First-principles data

Compound; Symmetry; Method; Mean distance between the platinum site and the 8 closest atoms [Å]
Pt3Co2Al5; C2/m; DFT-PBE; 2.631